Computed values

orthorhombic Ga$_{6}$Ca$_{5}$O$_{14}$ in Cmc2$_{1}$, No. 36 was studied in the study of doping limits (r2SCAN, against HSE06's band edges), where its n-type doping limit below the conduction-band bottom equals 0.30 eV and its p-type doping limit above the valence-band top equals 1.25 eV.
monoclinic HgCu$_{2}$SiTe$_{2}$Se$_{2}$ in C2, No. 5 was studied in the study of doping limits (r2SCAN, against HSE06's band edges), where its n-type doping limit below the conduction-band bottom equals 0.372 eV and its p-type doping limit above the valence-band top equals -0.18 eV.